{"compound": "bilayer of H-WSeTe (Se-W-Te from the bottom) on H-WSeTe (Te-W-Se from the bottom) in AbA AcA stacking", "system": "sites lettered from the bottom, anions in capitals", "method": "DFT-LDA", "remark": "not checked against measurements", "energy relative to AbA BaB stacking [meV per unit cell]": 78.09, "interlayer distance between facing atomic planes [Å]": 3.730}